Compound & Symmetry & experimental value & Theory & Remark & Result \\
\hline
ordered MgSe$_{0.5}$Te$_{0.5}$ & I$\bar{4}$2d & - & PET-OMat-S (machine-learned potential) & - & shear modulus (Hill average) 13.62 GPa; Young's modulus (Hill average) 36.73 GPa; elastic constant C11 50.97 GPa; elastic constant C12 34.67 GPa; elastic constant C13 35.15 GPa; elastic constant C33 51.89 GPa \\
NbWMo$_2$C$_2$ & P2$_1$ & - & SevenNet-l3i5 (machine-learned potential) & - & shear modulus (Hill average) 80.09 GPa; Young's modulus (Hill average) 216.7 GPa; Poisson's ratio (Hill average) 0.353; longitudinal speed of sound in a polycrystal 5.804 km/s; transverse speed of sound in a polycrystal 2.766 km/s; elastic Debye temperature 393.7 K \\
LiAuC2 & P-6m2 & - & PBEsol & - & shear modulus (Hill average) 25.90 GPa; Young's modulus (Hill average) 67.39 GPa; elastic constant C11 32.81 GPa; elastic constant C12 22.25 GPa; elastic constant C13 4.87 GPa; elastic constant C33 644.6 GPa \\
BaSrCuSi$_2$O$_7$ & P2$_1$ & - & PBEsol & - & shear modulus (Hill average) 41.17 GPa; Young's modulus (Hill average) 107.3 GPa; highest zone-centre vibration of the computed cell 982.9 cm⁻¹; largest spin moment on one atom 0.616 μB; energy of mixing from Ba2CuSi2O7 and Sr2CuSi2O7 in the P-421m structure -0.838 meV/atom; Poisson's ratio (Hill average) 0.303 \\
Ta$_4$Nb$_3$N$_7$ & P$\bar{6}$m2 & - & PBEsol & - & shear modulus (Hill average) 259.8 GPa; Young's modulus (Hill average) 625.6 GPa; elastic constant C11 677.0 GPa; elastic constant C12 185.1 GPa; elastic constant C13 153.4 GPa \\
silver gallium sulfide (AgGaS$_2$) & P3m1 & AgGaS2 (I-42d): shear modulus 19 GPa, Young's modulus 52 GPa & r2SCAN & - & shear modulus (Hill average) 20.67 GPa; Young's modulus (Hill average) 57.21 GPa; elastic constant C11 111.9 GPa; elastic constant C12 65.86 GPa; elastic constant C13 51.86 GPa; elastic constant C33 184.1 GPa \\
ordered Cs$_{0.5}$Rb$_{1.5}$NiBi$_2$ & Amm2 & - & PET-OMat-S+D3(BJ) (machine-learned potential) & - & shear modulus (Hill average) 10.53 GPa; Young's modulus (Hill average) 26.16 GPa; highest zone-centre vibration of the computed cell 238.0 cm⁻¹; energy of mixing from Cs2NiBi2 and Rb2NiBi2 in the Cmcm structure -3.220 meV/atom; Poisson's ratio (Hill average) 0.242; longitudinal speed of sound in a polycrystal 2.194 km/s \\
Na2TaBiO6 & R3 & - & PBEsol & - & shear modulus (Hill average) 67.26 GPa; Young's modulus (Hill average) 172.0 GPa; elastic constant C11 235.9 GPa; elastic constant C12 69.67 GPa \\
MgTa$_4$Rh$_5$ & P4/mmm & - & SevenNet-l3i5 (machine-learned potential) & - & shear modulus (Hill average) 34.81 GPa; Young's modulus (Hill average) 98.39 GPa; elastic constant C11 210.1 GPa; elastic constant C12 161.6 GPa; elastic constant C13 179.8 GPa; elastic constant C33 265.7 GPa \\
Ag2SbTe2Se & Cmc21 & - & PET-OMat-S (machine-learned potential) & - & shear modulus (Hill average) 4.06 GPa; Young's modulus (Hill average) 11.67 GPa; Poisson's ratio (Hill average) 0.438; longitudinal speed of sound in a polycrystal 2.552 km/s; transverse speed of sound in a polycrystal 0.848 km/s; elastic Debye temperature 89.61 K \\
Pt$_2$Ni$_{12}$Si$_7$ & P$\bar{6}$ & - & SevenNet-l3i5 (machine-learned potential) & - & shear modulus (Hill average) 50.50 GPa; Young's modulus (Hill average) 140.1 GPa; elastic constant C11 300.4 GPa; elastic constant C12 185.9 GPa; elastic constant C13 189.6 GPa; elastic constant C33 200.5 GPa \\
Zr$_3$NiCu$_2$Al$_3$ & P$\bar{6}$2m & - & SevenNet-l3i5 (machine-learned potential) & - & shear modulus (Hill average) 28.74 GPa; Young's modulus (Hill average) 79.73 GPa; elastic constant C11 141.6 GPa; elastic constant C12 87.92 GPa; elastic constant C13 117.3 GPa; elastic constant C33 156.3 GPa \\
ordered Ta$_{1.75}$Nb$_{1.25}$Cr & P$\bar{4}$3m & - & PET-OMat-S (machine-learned potential) & - & shear modulus (Hill average) 28.25 GPa; Young's modulus (Hill average) 80.62 GPa; highest zone-centre vibration of the computed cell 224.3 cm⁻¹; energy of mixing from Nb3Cr and Ta3Cr in the Fm-3m structure -26.41 meV/atom; Poisson's ratio (Hill average) 0.427; longitudinal speed of sound in a polycrystal 4.272 km/s \\
CuAsO2 & C2 & - & MACE-MPA-0 (machine-learned potential) & - & shear modulus (Hill average) 20.74 GPa; Young's modulus (Hill average) 55.68 GPa; Poisson's ratio (Hill average) 0.342; longitudinal speed of sound in a polycrystal 4.426 km/s; transverse speed of sound in a polycrystal 2.168 km/s; elastic Debye temperature 287.5 K \\
CoRhNi$_4$Al$_8$ & P2/m & - & PET-OMat-S (machine-learned potential) & - & shear modulus (Hill average) 87.37 GPa; Young's modulus (Hill average) 216.3 GPa; highest zone-centre vibration of the computed cell 395.0 cm⁻¹; energy of mixing from CoNi2Al4 and RhNi2Al4 in the R-3m structure 2.211 meV/atom; Poisson's ratio (Hill average) 0.238; longitudinal speed of sound in a polycrystal 6.859 km/s \\
ordered Ba$_3$Mo$_{0.5}$W$_{0.5}$O$_6$ & R$\bar{3}$ & - & PBEsol & - & shear modulus (Hill average) 22.80 GPa; Young's modulus (Hill average) 62.99 GPa; elastic constant C11 129.8 GPa; elastic constant C12 67.26 GPa; elastic constant C13 72.44 GPa; elastic constant C33 115.4 GPa \\
RuCo$_2$Ni$_2$Al$_5$ & Amm2 & - & PET-OMat-S (machine-learned potential) & - & shear modulus (Hill average) 80.20 GPa; Young's modulus (Hill average) 208.1 GPa; Poisson's ratio (Hill average) 0.297; longitudinal speed of sound in a polycrystal 6.587 km/s; transverse speed of sound in a polycrystal 3.538 km/s; elastic Debye temperature 510.7 K \\
ordered ScNbFeSi$_{1.5}$Ge$_{0.5}$ & Cm & - & MACE-MPA-0 (machine-learned potential) & - & shear modulus (Hill average) 72.29 GPa; Young's modulus (Hill average) 186.4 GPa; highest zone-centre vibration of the computed cell 410.2 cm⁻¹; energy of mixing from ScNbFeSi2 and ScNbFeGe2 in the C2/m structure 35.01 meV/atom; Poisson's ratio (Hill average) 0.289; longitudinal speed of sound in a polycrystal 6.456 km/s \\
V$_2$WSi$_2$ & P4/mbm & - & PET-OMAD-S (machine-learned potential) & - & shear modulus (Hill average) 107.2 GPa; Young's modulus (Hill average) 274.6 GPa; elastic constant C11 356.5 GPa; elastic constant C12 191.7 GPa; elastic constant C13 134.6 GPa; elastic constant C33 280.3 GPa \\
barium thioaluminate (BaAl$_2$S$_4$) & P4/nbm & - & PET-MAD-S 1.6 (machine-learned potential) & - & shear modulus (Hill average) 21.34 GPa; Young's modulus (Hill average) 53.28 GPa; elastic constant C11 58.73 GPa; elastic constant C12 18.81 GPa; elastic constant C13 16.18 GPa; elastic constant C33 107.1 GPa \\
V$_3$MnRe$_2$Co$_3$Pt$_3$ & P$\bar{1}$ & - & MACE-MPA-0 (machine-learned potential) & - & shear modulus (Hill average) 125.9 GPa; Young's modulus (Hill average) 318.5 GPa; highest zone-centre vibration of the computed cell 249.1 cm⁻¹; energy of mixing from VMnCoPt and VReCoPt in the Pmmm structure -3.005 meV/atom; Poisson's ratio (Hill average) 0.265; longitudinal speed of sound in a polycrystal 5.306 km/s \\
CuRe$_2$Co$_3$Si$_3$ & Amm2 & - & MACE-MPA-0 (machine-learned potential) & doubtful: it relaxed to a cell whose proportions differ from the given one's by over 8% & shear modulus (Hill average) 77.32 GPa; Young's modulus (Hill average) 207.8 GPa; highest zone-centre vibration of the computed cell 408.7 cm⁻¹; Poisson's ratio (Hill average) 0.344; longitudinal speed of sound in a polycrystal 5.492 km/s; transverse speed of sound in a polycrystal 2.680 km/s \\
Sr$_2$GaSiN & P2$_1$/m & - & PET-OMat-S (machine-learned potential) & - & shear modulus (Hill average) 32.87 GPa; Young's modulus (Hill average) 80.85 GPa; highest zone-centre vibration of the computed cell 590.9 cm⁻¹; Poisson's ratio (Hill average) 0.230; longitudinal speed of sound in a polycrystal 4.803 km/s; transverse speed of sound in a polycrystal 2.844 km/s \\
BeTlCl$_3$ & C2/m & - & PBEsol & - & shear modulus (Hill average) 6.10 GPa; Young's modulus (Hill average) 15.82 GPa; Poisson's ratio (Hill average) 0.297; longitudinal speed of sound in a polycrystal 2.205 km/s; transverse speed of sound in a polycrystal 1.185 km/s \\
ordered K$_2$Mg$_{0.5}$Cd$_{0.5}$Sn & P$\bar{6}$m2 & - & PBEsol & - & shear modulus (Hill average) 11.09 GPa; Young's modulus (Hill average) 26.46 GPa; elastic constant C11 43.60 GPa; elastic constant C12 11.93 GPa; elastic constant C13 7.00 GPa; elastic constant C33 13.22 GPa \\
Sc$_3$Cu$_3$Se$_4$S$_2$ & Cm & - & HSE06 & - & shear modulus (Hill average) 31.91 GPa; Young's modulus (Hill average) 83.65 GPa; energy of mixing from ScCuSe2 and ScCuS2 in the P3m1 structure 3.745 meV/atom; Poisson's ratio (Hill average) 0.311; longitudinal speed of sound in a polycrystal 4.911 km/s; transverse speed of sound in a polycrystal 2.573 km/s \\
AgHg$_2$GaS$_4$ & I$\bar{4}$2m & - & PBEsol & - & shear modulus (Hill average) 18.31 GPa; Young's modulus (Hill average) 50.24 GPa; elastic constant C11 81.06 GPa; elastic constant C12 59.02 GPa; elastic constant C13 58.09 GPa; elastic constant C33 77.15 GPa \\
ordered W$_{0.4}$Mo$_{0.6}$S$_{1.2}$Se$_{0.8}$ & Cm & - & MACE-MPA-0+D3(BJ) (machine-learned potential) & - & shear modulus (Hill average) 45.44 GPa; Young's modulus (Hill average) 112.4 GPa; Poisson's ratio (Hill average) 0.237 \\
Mg$_2$Cd$_4$SSe$_5$ & P1 & - & SevenNet-0 (machine-learned potential) & - & shear modulus (Hill average) 14.82 GPa; Young's modulus (Hill average) 40.08 GPa; highest zone-centre vibration of the computed cell 300.1 cm⁻¹; energy of mixing from Cd6SSe5 and Mg6SSe5 in the P31m structure 1.714 meV/atom; Poisson's ratio (Hill average) 0.353; longitudinal speed of sound in a polycrystal 3.792 km/s \\
Co$_5$Pd & P$\bar{3}$m1 & - & EAM (force field) & - & shear modulus (Hill average) 60.15 GPa; Young's modulus (Hill average) 162.7 GPa; elastic constant C11 256.9 GPa; elastic constant C12 157.3 GPa; elastic constant C13 125.8 GPa; elastic constant C33 321.0 GPa \\
CrRh$_8$ & I4/mmm & - & MACE-MPA-0 (machine-learned potential) & - & shear modulus (Hill average) 144.8 GPa; Young's modulus (Hill average) 370.3 GPa; elastic constant C11 484.5 GPa; elastic constant C12 140.2 GPa; elastic constant C13 209.8 GPa; elastic constant C33 421.3 GPa \\
Zn5SSe2Te2 & I-4m2 & - & Stillinger-Weber (force field) & - & shear modulus (Hill average) 32.41 GPa; Young's modulus (Hill average) 85.75 GPa; elastic constant C11 142.7 GPa; elastic constant C12 51.64 GPa; elastic constant C13 61.00 GPa; elastic constant C33 100.6 GPa \\